Calculated properties

compound  space group  theory  net magnetization [μB per atom]
MgYCo₄  F4̄3m  PBEsol+SOC  0.76